Compound & Symmetry & Case & Theory & Result \\
\hline
ordered AlAs$_{0.875}$Sb$_{0.125}$ & Pm & +1% biaxial strain in the (001) plane & PBEsol & maximum first-shell Sb–neighbour separation r$_{max}$ 2.645 Å; (001) out-of-plane strain -0.843 % \\
Ga$_{3}$PAsSb & Imm2 & -1.2% uniaxial strain along [001] & PBEsol & maximum first-shell Sb–neighbour separation r$_{max}$ 2.585 Å; average transverse strain 0.378 % \\